Simulation summary

CdBa₂Te₂F₂ [P-4m2] | r²SCAN+rVV10 | field gradient Vzz (Ba): 6.21 ×10²¹ V/m² | field gradient's asymmetry (Ba): 0.60 | quadrupole coupling size (Ba): 35.4 MHz | highest NQR line (Ba): 18.8 MHz | field gradient Vzz (Cd): -1.27 ×10²¹ V/m² | field gradient's asymmetry (Cd): 0.00
Rh₂Ca₂Sb [C2/c] | DFT (r2SCAN) | interband ε2 (3 eV): 9.5 | interband ε2 (5 eV): 5.6